{"compound": "Ti5FeN6", "space_group": "C2/m", "system": "(010) surface, 13.4 Å film", "method": "r²SCAN", "remark": "not the ground state", "average nearest-neighbor distance [Å]": 2.050, "vertical distance between the film's topmost and bottommost nuclei [Å]": 12.00, "shortest nearest-neighbor distance [Å]": 1.981}
{"compound": "BaZnP2O7", "space_group": "P-1", "system": "Lu substituting for Ba, 1 in 4", "method": "BEEF-vdW", "remark": "doubtful: it includes the strain energy of another functional's geometry", "substitutional energy [eV]": 2.7}
{"compound": "ordered Mg₀.₅Hg₀.₅S", "space_group": "R3̄m, no. 166", "system": "neutral S self-interstitial (Sᵢ), vs. pure elements, 28 atoms/cell", "method": "GGA-PBEsol", "energy of formation [eV]": 1.1}
{"compound": "SrPb2O2Cl2", "space_group": "C2/m", "system": "sheet, 1 layer", "method": "r2SCAN+rVV10", "cleavage energy [J m-2]": 0.3}
{"compound": "Au8Sb", "system": "(110) film, about 13 Å thick, with Ag for the outermost Au", "method": "r²SCAN", "electronic density of states near the Fermi level (within about 0.2 eV) [states/eV per atom]": 0.330}
{"compound": "CuMn₄Ti₅", "space_group": "P4/mmm, no. 123", "system": "(110) facet, film 8.4 angstroms in thickness", "method": "r²SCAN", "remark": "doubtful", "average nearest-neighbor distance [Å]": 2.591, "vertical distance between the film's topmost and bottommost nuclei [Å]": 6.870, "shortest nearest-neighbor distance [Å]": 2.558}
{"compound": "Pd₂Pt", "space_group": "P1̄, no. 2", "method": "HSE", "calculated band gap Eg [eV]": 0.0}
{"compound": "NiPdZn₅", "space_group": "P4/mmm, no. 123", "system": "Pt at the Ni position (PtNi), 1/4 substitution", "method": "AM05", "remark": "doubtful: it includes the strain energy of another functional's geometry", "substitutional energy [eV]": -0.6}
{"compound": "α-SrSiO3", "space_group": "C2/c", "system": "Cu substituting for Si (site 2 of 2), 1 in 6", "method": "r²SCAN", "total spin magnetic moment of the cell [μ_B]": 3, "largest atomic spin magnetic moment [μ_B]": 1.068}
{"compound": "Mo3S2Se3Te", "space_group": "Cm", "method": "PET-OMAD-S+D3(BJ) (machine-learned potential)", "remark": "without LO-TO splitting", "top zone-centre optical mode [cm-1]": 416}
{"compound": "Ag3NO3Se", "space_group": "R3c", "system": "P substituting for N, 1 in 4", "method": "HSE", "remark": "doubtful: it includes the strain energy of another functional's geometry", "substitutional energy [eV]": -1.3}
{"compound": "CrMgN₄Zn₂", "space_group": "Pmn2₁, no. 31", "system": "Cd at the Zn position (CdZn), 1/8 substitution", "method": "mBEEF", "calculated largest energy gap near the Fermi level [eV]": 1.349, "calculated energy gap between occupied and unoccupied states [eV]": 1.349}
{"compound": "BaIn₂Pt", "space_group": "Cmcm, no. 63", "method": "HSE", "remark": "doubtful: it includes the strain energy of another functional's geometry", "E_f [eV/atom]": -0.8}
{"compound": "Co₃Ge₂Zn₂", "space_group": "R3̄m, no. 166", "system": "(0001) facet, film 6.4 angstroms in thickness", "method": "GGA-PBEsol", "work function φ [eV]": 4.0}
{"compound": "RaAg2SnSe4", "space_group": "I222", "method": "GGA-PBEsol", "E_f [eV/atom]": -0.7}
{"compound": "Ni2P2O7", "space_group": "C2/m", "system": "(110) surface, 5.0 Å film", "method": "r²SCAN", "remark": "not the ground state", "surface energy γ [J m-2]": 0.7}
{"compound": "IrRh3", "space_group": "Pmmm", "method": "r²SCAN", "E_f [eV/atom]": 0.0}
{"compound": "MnO₆Sr₂Te", "space_group": "I4/m, no. 87", "system": "(100) facet, film 11.2 angstroms in thickness", "method": "GGA-PBEsol", "remark": "not the ground state", "largest atomic spin magnetic moment [μ_B]": 3.132}
{"compound": "AlCr₅", "space_group": "P4/mmm, no. 123", "system": "(101) facet, film 10.9 angstroms in thickness", "method": "BLYP", "remark": "doubtful", "electronic density of states near the Fermi level (within about 0.2 eV) [states/eV per atom]": 0.891, "spin polarisation in the vicinity of the Fermi level [%]": 6.25, "largest atomic spin magnetic moment [μ_B]": 3.803}
{"compound": "Al₃Ir", "space_group": "P4₂/mnm, no. 136", "system": "(100) facet, film 9.8 angstroms in thickness", "method": "HSE", "remark": "doubtful: it includes the strain energy of another functional's geometry", "surface energy γ [J m-2]": 2.1}
{"compound": "C₆Hf₃NbTa₂", "space_group": "P3m1, no. 156", "system": "Ti at the Hf position (TiHf) (site 2 of 3), 1/9 substitution", "method": "PET-OMAD-S (machine-learned potential)", "substitutional energy [eV]": 0.3}
{"compound": "Nb₂PdS₆", "space_group": "C2/m, no. 12", "system": "sheet, 1L", "method": "optB88-vdW", "cleavage energy [J m-2]": 0.5}
{"compound": "Ca₂LaN₄Ta", "space_group": "Pmn2₁, no. 31", "system": "Si at the N position (SiN) (site 3 of 3), 1/16 substitution", "method": "r2SCANh", "calculated largest energy gap near the Fermi level [eV]": 1.252, "calculated energy gap between occupied and unoccupied states [eV]": 1.023, "total spin magnetic moment of the cell [μ_B]": 1, "largest atomic spin magnetic moment [μ_B]": 0.298}
{"compound": "AlPt₃", "space_group": "I4/mcm, no. 140", "system": "Mn at the Al position (MnAl), 1/8 substitution", "method": "HSE", "remark": "doubtful", "substitutional energy [eV]": 1.4}
{"compound": "AgBO₂", "space_group": "C2/c, no. 15", "system": "(001) facet, film 7.6 angstroms in thickness", "method": "HSE", "calculated lowest direct bandgap [eV]": 3.759}
{"compound": "In₄NbRh₅", "space_group": "P4/mmm, no. 123", "method": "GGA-PBEsol", "remark": "without LO-TO splitting", "top zone-centre optical mode [cm-1]": 211}
{"compound": "Mo₅NbTa₂", "space_group": "I4/mmm, no. 139", "system": "(100) facet, film 11.2 angstroms in thickness", "method": "HSE", "electronic density of states near the Fermi level (within about 0.2 eV) [states/eV per atom]": 0.600}
{"compound": "Cu₂GaNiSc₄", "space_group": "R3̄m, no. 166", "system": "(112̄0) facet, film 4.5 angstroms in thickness", "method": "r2SCAN+rVV10", "surface energy γ [J m-2]": 1.5}
{"compound": "ordered Ga₀.₇₅Al₀.₂₅P₀.₅Sb₀.₅", "space_group": "R3m, no. 160", "system": "Ge at the Ga position (GeGa) (site 1 of 3), 1/12 substitution", "method": "r²SCAN", "electronic density of states near the Fermi level (within about 0.4 eV) [states/eV per atom]": 0.092}
{"compound": "NbRh₅Zr₆", "space_group": "C2/m, no. 12", "system": "Mn at the Zr position (MnZr) (next to 2 Nb and 6 Rh), 1/12 substitution", "method": "SevenNet-l3i5 (machine-learned potential)", "substitutional energy [eV]": 0.8}
{"compound": "BiSbSe2Te", "space_group": "R3m", "system": "sheet, 2 layers", "method": "DFT-LDA", "cleavage energy [J m-2]": 0.4}
{"compound": "Ag₂InSr₂", "system": "(101) film, approximately 9 Å thick, indexed in the ordered unit cell, with Ba on the outermost Sr sites", "method": "GGA-PBEsol", "work function φ [eV]": 2.4}